Calculated properties

Calculations on the Al$_{Ge}$–Y$_{Ge}$ pair in quartz-type germanium oxide (charge -1, spin 1/2, about C1 symmetry, nucleus: O with 1 Ge at 1.71 Å and 1 Al at 1.72 Å, 2.62 Å from the atom with the most spin) with r2SCAN on HSE06 geometries yield a quadrupole coupling eQVzz/h of ¹⁷O of -5.14 MHz and a net spin on the atom (in its Voronoi cell) of 0.087 electrons. With r2SCAN+rVV10, we obtain for a Pbcn ZrO$_2$ (100) slab in vacuum (6 cation layers) (hkl in the 5.0 × 5.6 × 5.2 Å cell setting, NH-for-O substitution at 1 per 29 Å² on each face) (remark: not checked against measurements; the Pbcn crystal isn't quite a minimum; it may have no barrier to the lower form; only metastable) a surface stress along the cell's 5.18 Å edge (positive if tensile) of 1.23 N/m, a surface stress perpendicular to the cell's 5.18 Å edge (positive if tensile) of 7.15 N/m and a magnitude of the shear surface stress along the cell's 5.18 Å edge of 0.98 N/m. With ωB97M-V//ωB97X-D3(BJ), we obtain for gaseous Mo(CO)5(NMe3)⁻ (in loosely held pieces, anion of: pentacarbonyl(trimethylamine)molybdenum) a ground-state spin multiplicity of 2. With rev-vdW-DF2//r2SCAN+rVV10, we obtain for the reaction O-H* + O-PO(OMe)2* → (O)2PO(OMe)* + MeOH (later ligand exchange; following O-H* + PO(OMe)3 → O-PO(OMe)2* + MeOH; the grafted P is bonded to one O of the surface) on OH-terminated amorphous SiO$_2$ (4.1 OH nm⁻²) (A$_{cell}$ = 1.45 nm²) (remark: not checked against measurements; one patch of a glass that a learned potential made) a reaction energy (to the separated products) of 0.84 eV, a reaction energy (to the separated products, at the best site found) of 0.71 eV, a reaction energy (to the adsorbed products, before desorption) of 0.52 eV and a desorption energy of the gaseous product of 0.33 eV. With DFT-r2SCAN, we obtain for a Ga atom (neighbours O at 1.84, 1.84 and 1.94 Å; H at 1.54 Å; nearest metal Ga at 2.92 Å; 1.54 Å from the defect) at an O vacancy with one H 3.0 Å away (charge -1; as H on metal; the missing O was bonded to 3 Ga; the metals nearest to the vacant site are Ga at 1.5 Å, Ga at 1.8 Å, Ga at 2.3 Å, Ga at 3.2 Å and Ga at 3.5 Å) in a-Ga$_2$O$_3$ (remark: not checked against measurements; a learned potential made the glass; metals trap two of the electrons; without the cell's charged background, about 0.2 eV higher per unit of positive charge; with the core hole its sign may differ) an initial-state Ga 1s binding-energy shift (relative to its element's mean in the defect-free film) of -0.72 eV and an initial-state Ga 1s binding-energy shift (relative to the same atom without the defect) of -0.75 eV. With DFT-r2SCAN, we obtain for Os$_{Al}$ in w-aluminium nitride (μ$_{tot}$(q = -2) = 3 μB, μ$_{tot}$(q = -3) = 2 μB) (remark: such energies were too low in their lab check) a vertical photoionization energy (electron release from charge -3) of 1.20 eV and a vertical emission energy if radiative (hole capture at charge -3) of 3.71 eV. Calculations on the reaction Si-H* + VO(OiPr)3 → Si-VO(OiPr)2* + iPrOH (ligand exchange on a hydrogen-ended surface) on Si(100)-(2×1), with one H on each dimer atom (1.18 nm² cell) with rev-vdW-DF2//r2SCAN+rVV10 (remark: not checked against measurements) yield an adsorption energy before reaction (negative if bound) of -0.69 eV, a reaction energy (from the separated reactants to the separated products) of 0.56 eV, a reaction energy (from the separated reactants to the separated products, at the best site found) of 0.41 eV, a reaction energy (from the separated reactants to the adsorbed products, before desorption) of 0.36 eV and a desorption energy of the gaseous product of 0.20 eV. Calculations on the reactant complex of the gas-phase reaction CoCp(CO)2 + Si(OH)(OSiH3)3 → Co(OH)(CO)2 + Si(OSiH3)3(cyclo[CHCHCHCHCH]) (singlet; second reactant: a molecular model of a lone silanol; surface modeled: silica) with PBE0-D3(BJ)//ωB97X-D3(BJ) (remark: not checked against measurements) yield an enthalpy at 298 K relative to the separated reactants of -34.3 kJ/mol. Calculations on MoO$_2$F$_2$* → MoO$_2$F* + F* on Mo(110) already carrying 10.7 × 10¹⁴ O adatoms/cm² (slab cell with a surface area of 1.12 nm²) with harmonic transition-state theory on RPBE//rev-vdW-DF2 (remark: the layer rearranges into a higher form than its reference, and a lower one may exist; the layer has a lower arrangement that the search missed) yield a log10 of the forward rate constant in s⁻¹ (200 °C) of 8.8, a log10 of the forward rate constant in s⁻¹ (300 °C) of 9.4 and a log10 of the forward rate constant in s⁻¹ (400 °C) of 9.8. With r2SCAN+rVV10, we obtain for a surface Ir atom (bonded to 9 Ir, and to C of the adsorbate; 1.2 Å below the adsorbate-free surface's top heavy atom) beside intact adsorbed (1,5-cyclooctadiene)(ethylcyclopentadienyl)iridium on Ir(111) surface with a 1/4 ML (2×2) oxygen overlayer in fcc hollow sites (surface concentration Γ = 0.98 nm⁻²) a shortest bond length Ir-Ir of 2.72 Å, a longest bond length Ir-Ir of 2.76 Å and a bond length Ir-C (to the adsorbate) of 2.13 Å. With optB88-vdW//rev-vdW-DF2, we obtain for Nb(CH$_3$)$_3$Cl$_2$ adsorbed on the Si-terminated (10-12) face of NbSi$_2$ after preadsorption of 3.3 N(CH$_3$)$_2$ species per nm² (slab cell with a surface area of 1.53 nm²) (remark: the search may have missed a lower arrangement of the layer; a rough estimate, and no saddle; the path's top lies elsewhere) an energy to press the molecule through the layer, relative to the gas of 0.78 eV. Calculations on the O-transfer channel of the gas-phase Pt(CH$_3$)$_2$(CO) + N$_2$O reaction leading to PtO(CH$_3$)$_2$(CO) + N$_2$ with ωB97M-V//ωB97X-D3(BJ) (remark: this method missed its lab check on activation energies; a lower saddle may exist; a far lower saddle may exist) yield an activation enthalpy at 298 K (from separated reactants, singlet path) of 136.2 kJ/mol. Calculations on a superlattice of alternating (111) layers of perovskite CaTiO$_3$ and CaHfO$_3$ (2/2 cation-layer sequence, fully relaxed, Pc symmetry, pseudocubic axes in ascending order a ≤ b ≤ c) with DFT (LDA) (remark: the same calculation in PBEsol on the r2SCAN+rVV10 structure missed its lab check) yield an optical permittivity along a of 5.26, an optical permittivity along b of 5.30 and an optical permittivity along c of 5.30. With DFT-r2SCAN, we obtain for the 11 non-hydroxyl O atoms (those within 4 Å of the defect) at interstitial H (charge -1; as a hydroxyl; nearest metals In at 2.6 Å, In at 2.6 Å, Ga at 2.8 Å, Ga at 2.9 Å and In at 2.9 Å) in amorphous oxide of In and Ga in the atomic ratio 2:1 (remark: not checked against measurements; a learned potential made the glass; it may ionize in a larger cell; metals trap two of the electrons, and in HSE06 such forms are almost never as stable as charge +1; includes a lasting rearrangement of the glass; without the cell's charged background, about 0.2 eV higher per unit of positive charge) a mean initial-state O 1s binding-energy shift (relative to the same atoms without the defect) of -0.02 eV. With HSE06 at r2SCAN's lattice, we obtain for the B$_{Si}$–Ga$_{Si}$ pair in 4H-carborundum (4H polytype, charge -1, C1 symmetry, local vibrational mode: the 2nd highest of 3, in a phonon gap) (remark: its lab check passed, but had no case like this) a harmonic wavenumber (96-site cell, one k-point) of 715 cm-1. With HSE06 on r2SCAN geometries, we obtain for a Zn atom (bonded to 4 O; 2.43 Å from the defect) at an O vacancy with one H 2.3 Å away (charge -1; as H on metal; the missing O was bonded to 1 In and 3 Zn; the metals nearest to the vacant site are In at 1.5 Å, Zn at 1.7 Å, Zn at 1.9 Å, Zn at 2.4 Å and Zn at 3.4 Å) in amorphous oxide of In and Zn in the atomic ratio 1:1 (remark: such values missed their lab check; a learned potential made the glass; it may ionize in a larger cell; metals trap two of the electrons, and in HSE06 such forms are almost never as stable as charge +1) a quadrupole coupling C_Q of ⁶⁷Zn of 17.4 MHz.